DFT results

At the r²SCAN+rVV10 level, a surface Ru atom (bonded to O and 9 Ru, and to C of the adsorbate; 1.1 Å below the adsorbate-free surface's top heavy atom; one of 2 alike) beside intact adsorbed C2H2 on Ru(0001) surface with a 1/4 ML p(2×2) oxygen adlayer in hcp hollow sites (0.99 nm⁻² coverage) shows a d(Ru–O) of 2.04 Å, a smallest bonded Ru–Ru distance of 2.61 Å, a longest Ru-Ru bond distance of 2.82 Å and an interatomic distance of the Ru-C bond (substrate to adsorbate) of 2.04 Å.